When HfO₂:Ag (6.25 cat%) in the monoclinic P21/c phase with compensating V_O on 4.69% of sites (stress-free, one quasi-random Hf30Ag2O61 cell) is calculated with r2SCAN+rVV10, the Ag effective coordination number is 3.5, the mean bond length of silver atoms is 2.261 Å, the Hf effective coordination number is 6.5, the mean bond length of hafnium atoms is 2.116 Å, the O effective coordination number is 3.3 and the mean bond length of oxygen atoms is 2.119 Å.